Computed values

vacancy-ordered double perovskite Rb₂SnCl₆ (Fm3̄m), neutral chlorine on the tin site, supercell of 36 atoms by HSE06@PBE => calculated E_gap (HOMO-LUMO) 1.389 eV, M_tot per cell 1 Bohr magnetons, highest spin magnetic moment among all atomic sites 0.183 Bohr magnetons